Calculated properties

Q: What does DFT-r2SCAN give for Sr2Au4GaAl3 (P-4m2)?
A: The closest Au–Al contact distance is 2.58 Å, the closest Au–Ga contact distance is 2.64 Å and the closest Sr–Au contact distance is 3.41 Å.

Q: What does DFT-r2SCAN give for Mn12Hf (C2)?
A: The nearest-neighbour Mn–Mn distance is 2.46 Å and the closest Hf–Mn contact distance is 2.95 Å.

Q: What does r2SCAN+rVV10 give for SnSr2Se4 (P21/m)?
A: The closest Sn–Se contact distance is 2.50 Å and the closest Sr–Se contact distance is 3.11 Å.

Task: estimate the r2SCAN+rVV10 result for C12H10CuN2O8 (P-1).
Answer: closest H–O contact distance 0.98 Å, closest H–C contact distance 1.08 Å, closest C–O contact distance 1.24 Å, closest N–C contact distance 1.33 Å and closest Cu–O contact distance 1.90 Å

Q: What does r2SCAN+rVV10 give for HfSe2O8 (P-3m1)?
A: The closest Se–O contact distance is 1.59 Å and the closest Hf–O contact distance is 2.04 Å.

Task: estimate the DFT-r2SCAN result for In3AuIr (P2).
Answer: closest Ir–In contact distance 2.65 Å and closest Au–In contact distance 2.77 Å

Task: estimate the r2SCAN+rVV10 result for PbK2S2 (P21/c).
Answer: closest Pb–S contact distance 2.66 Å and closest K–S contact distance 3.13 Å

Task: estimate the r2SCAN+rVV10 result for MnNa2Se2 (Ibam).
Answer: closest Mn–Se contact distance 2.51 Å and closest Na–Se contact distance 2.89 Å

Q: What does DFT-r2SCAN give for InAu6Ag2 (C2/m)?
A: The closest Ag–Au contact distance is 2.87 Å, the nearest-neighbour Au–Au distance is 2.87 Å and the closest Au–In contact distance is 2.90 Å.

Task: estimate the DFT-r2SCAN result for Ti2CSb (P63/mmc).
Answer: closest Ti–C contact distance 2.16 Å and closest Ti–Sb contact distance 2.89 Å

Q: What does DFT-r2SCAN give for RbH3P2O6 (P-1)?
A: The closest H–O contact distance is 1.01 Å, the closest P–O contact distance is 1.50 Å and the closest Rb–O contact distance is 2.97 Å.

Task: estimate the r2SCAN+U result for CoPdP2O7 (C2).
Answer: closest P–O contact distance 1.49 Å, closest Co–O contact distance 1.96 Å and closest Pd–O contact distance 2.08 Å

Task: estimate the DFT-r2SCAN result for GaCoY (Pnma).
Answer: closest Co–Ga contact distance 2.47 Å and closest Y–Co contact distance 2.87 Å

Q: What does DFT-r2SCAN give for Na2AgAlAs2 (Ibam)?
A: The closest Al–As contact distance is 2.51 Å, the closest Ag–As contact distance is 2.78 Å and the closest Na–As contact distance is 3.01 Å.

Q: What does r2SCAN+rVV10 give for Ba2IrGa2 (R-3m)?
A: The closest Ir–Ga contact distance is 2.55 Å and the closest Ba–Ga contact distance is 3.33 Å.

Q: What does DFT-r2SCAN give for IrTaY (Imma)?
A: The closest Ta–Ir contact distance is 2.72 Å and the closest Y–Ir contact distance is 3.07 Å.